[PET-OMat-S (machine-learned potential)] Cu4La2As3 (I-4m2, No. 119): volume = 19.6 Å^3/atom